We ran PBEsol on CaB2S4 (Cccm, #66) (remark: doubtful) and found that its hole mass (harmonic mean over directions) is 0.608 m_e.

When CdCuCsSe2 (Cmme, #67) is calculated with AK13, the hole mass (harmonic mean over directions) is 1.795 m_e.

When LuNaKCsF6 (I-4, #82) is calculated with PBEsol (remark: doubtful), the hole mass (harmonic mean over directions) is 8.961 m_e.

When GaSBr (C2/m, #12) is calculated with BEEF-vdW (remark: doubtful), the hole mass (harmonic mean over directions) is 1.188 m_e.

We ran HSE06+D3(BJ) on BiSb3Te4Br4 (Cm, #8) and found that its hole mass (harmonic mean over directions) is 0.758 m_e, its shear modulus (Hill average) is 10.50 GPa, its Young's modulus (Hill average) is 27.36 GPa, its highest zone-centre vibration of the computed cell is 191.5 cm⁻¹, its energy of mixing from SbTeBr and BiTeBr in the P21/m structure is -0.633 meV/atom and its Poisson's ratio (Hill average) is 0.302.

When W3Te4S2 (P1, #1) is calculated with rVV10, the hole mass (harmonic mean over directions) is 1.141 m_e, the shear modulus (Hill average) is 24.21 GPa, the Young's modulus (Hill average) is 60.95 GPa, the highest zone-centre vibration of the computed cell is 357.3 cm⁻¹, the energy of mixing from WS2 and WTe2 in the R3m structure is 16.84 meV/atom and the Poisson's ratio (Hill average) is 0.259.

When Zn2Mg3Se2Te3 (Imm2, #44) is calculated with mBJ, the hole mass (harmonic mean over directions) is 0.551 m_e.

When CuAl2Se3I (Cm) is calculated with v2-sregTM, the hole mass (harmonic mean over directions) is 1.117 m_e.

When HgLi2S2 (I4/mmm, #139) is calculated with PBEsol, the hole mass (harmonic mean over directions) is 0.708 m_e.

When ordered Mg0.5Cd0.5O (R3m, #160) is calculated with TASK (remark: doubtful), the hole mass (harmonic mean over directions) is 1.073 m_e.

We ran vdW-DF2 on Ca4Rb3CsAs2Sb2 (I4mm, #107) (remark: doubtful) and found that its hole mass (harmonic mean over directions) is 4.253 m_e.

When In4CsCl5 (I4/m, #87) is calculated with WC, the hole mass (harmonic mean over directions) is 0.759 m_e.

We ran MGGAC on BaSrTe2 (R3m) and found that its hole mass (harmonic mean over directions) is 0.484 m_e.

When AlGa2PAs2 (P3m1, #156) is calculated with r²SCAN, the hole mass (harmonic mean over directions) is 0.183 m_e.

We ran PBEsol on CdCaO2 (R-3m, #166) and found that its hole mass (harmonic mean over directions) is 0.774 m_e, its shear modulus (Hill average) is 56.49 GPa, its Young's modulus (Hill average) is 147.9 GPa, its elastic constant C11 is 219.4 GPa and its elastic constant C12 is 92.51 GPa.

When Y2Cl2I3Br (P1, #1) is calculated with r2SCAN+D3(BJ), the hole mass (harmonic mean over directions) is 1.236 m_e.

We ran AM05 on AlLaS2 (Pmn21, #31) and found that its hole mass (harmonic mean over directions) is 0.762 m_e.

When In2BiPO8 (Immm) is calculated with HSE06, the hole mass (harmonic mean over directions) is 1.683 m_e.

We ran LDA on Sn2CaTe3 (P-3m1, #164) and found that its hole mass (harmonic mean over directions) is 0.100 m_e.

When Cs3PO2S2 (Imm2) is calculated with PBEsol, the hole mass (harmonic mean over directions) is 1.456 m_e.

When PbZr3O8 (P-43m, #215) is calculated with PBEsol (remark: doubtful), the hole mass (harmonic mean over directions) is 1.433 m_e.

When Cu2LiNaS2 (Imm2, #44) is calculated with r2SCAN+D3(BJ), the hole mass (harmonic mean over directions) is 0.343 m_e and the energy of mixing from NaCuS and LiCuS in the P63/mmc structure is 16.45 meV/atom.

We ran rVV10 on Sn2HfS4Se2 (Cm, #8) (remark: doubtful: the gap is so narrow that the bands may be inverted) and found that its hole mass (harmonic mean over directions) is 0.626 m_e.

When AuCs3Br2 (I4/mmm, #139) is calculated with rev-vdW-DF2, the hole mass (harmonic mean over directions) is 0.902 m_e, the shear modulus (Hill average) is 5.53 GPa, the Young's modulus (Hill average) is 14.26 GPa, the elastic constant C11 is 18.51 GPa and the elastic constant C12 is 13.45 GPa.

We ran r²SCAN on SnCd3Te4 (I-42m, #121) and found that its hole mass (harmonic mean over directions) is 0.630 m_e.

We ran r²SCAN on ZrHfPbBaO6 (Cm, #8) and found that its hole mass (harmonic mean over directions) is 1.182 m_e, its highest zone-centre vibration of the computed cell is 807.0 cm⁻¹ and its energy of mixing from BaPbHf2O6 and BaPbZr2O6 in the Imm2 structure is -0.118 meV/atom.

When AlB3N3P (Cm) is calculated with r²SCAN (remark: doubtful), the hole mass (harmonic mean over directions) is 0.385 m_e.

When Ca2CdTe3 (P-3m1) is calculated with PBEsol, the hole mass (harmonic mean over directions) is 0.378 m_e, the shear modulus (Hill average) is 21.88 GPa, the Young's modulus (Hill average) is 56.47 GPa, the elastic constant C11 is 73.26 GPa and the elastic constant C12 is 30.09 GPa.

We ran mBEEF on ScYF6 (Fm-3m, #225) (remark: doubtful) and found that its hole mass (harmonic mean over directions) is 4.209 m_e.

When ZnHg2MgTe4 (R3m, #160) is calculated with r²SCAN, the hole mass (harmonic mean over directions) is 0.124 m_e.

When BeCaAsH (P3m1, #156) is calculated with HLE16, the hole mass (harmonic mean over directions) is 0.697 m_e.

We ran r²SCAN on PdCs2H6 (Fm-3m, #225) and found that its hole mass (harmonic mean over directions) is 2.084 m_e.